Simulation summary

Formula & Case & Method & Remark & Mean net Bader charge on interlayer Cl [e] & d$_{min}$(Cl-Al) [Å] & d$_{min}$(Cl-Ni) [Å] \\
\hline
the CsCl-type NiAl(110) / 12.1 Cl atoms per nm² / CsCl-type NiAl(110) junction & listed from the bottom up, close-packed rows parallel & r2SCAN & an idealized interface; a lower structure may exist & -0.80 & 2.21 & 2.34 \\